| crystal | symmetry | system | theory | remark | result |
|---|---|---|---|---|---|
| W2AuAl5 | P4/mmm | - | PBEsol | - | density of states within about 0.4 eV of the Fermi level 0.303 states/eV per atom |
| InBiMnTe₄ | #160 | two-dimensional (2D) nanosheet, thickness of 2 layers | PBE+D3(BJ) | - | mean distance to the nearest neighbour 2.909 Å; height between the outermost atoms 24.06 Å; mean spacing of the layers 13.40 Å |
| (110)-oriented half-Heusler SnAuY surface | - | t_film = 11.7 Å | PW91 | - | work function 3.9 eV |
| K | #229 | - | r2SCAN | - | density of states within about 0.2 eV of the Fermi level 0.671 states/eV per atom; mean Fermi velocity 9.057 10⁵ m/s |
| Ba3Si4 | P42/mnm | Cs substituting for Ba (site 2 of 3), 1 in 12 | HSE06 | - | theoretical gap between filled and empty levels 0.000 eV; net spin moment of the cell 0.979 μB; largest spin moment on one atom 0.050 μB |
| Ta₂Ba₄O₉ | #176 | neutral V_Ba (site 3 of 3), 30-atom supercell, elemental reference states | LDA | doubtful: it includes the strain energy of another functional's geometry | formation energy 9.3 eV |
| 1T-SnSSe | - | two-dimensional (2D) nanosheet, thickness of 3 layers | HSE06@PBE | doubtful | electron affinity 5.6 eV |
| ordered ZrSe₁.₂₅S₀.₇₅ | #1 | - | r2SCAN | - | density 5.266 g/cm³; mean distance to the nearest neighbour 2.633 Å; lattice constant a 6.325 Å; lattice constant b 6.533 Å; lattice constant c 6.614 Å; mean distance from S to its 3 nearest neighbours 2.670 Å |
| ordered Si₀.₁₂₅Ge₀.₈₇₅ | #38 | As_Ge (site 2 of 5), 1 out of 28 | PBE | doubtful | substitution energy 0.4 eV |
| 4Hb-TaSe2 | P63/mmc | - | rev-vdW-DF2 | - | density of states within about 0.4 eV of the Fermi level 0.555 states/eV per atom |
| InGa2AsSb2 | I-4m2 | Cd substituting for In, 1 in 5 | PBE | - | theoretical gap between filled and empty levels 0.000 eV |
| (110)-oriented ordered Cs₀.₅Na₀.₅Au surface | #123 | t_film = 11.1 Å | PBE | - | mean distance to the nearest neighbour 3.170 Å; distance between the film's outermost nuclei 9.211 Å; shortest distance between two atoms 2.940 Å |
| In2AlP3 | Imm2 | (100) surface, 8.1 Å film | PBEsol | - | electron affinity 4.1 eV |
| (100)-oriented GeO₂ surface | #96 | t_film = 7.5 Å | vdW-DF-cx | - | electron affinity 5.3 eV |
| PdAg₃ | #221 | - | LDA | - | volume 16 Å³/atom |
| ordered Ta₀.₅Nb₀.₅N | #44 | O_N (next to 4 Nb and 2 Ta), 1 out of 16 | MACE-MPA-0 (machine-learned potential) | - | substitution energy -0.5 eV |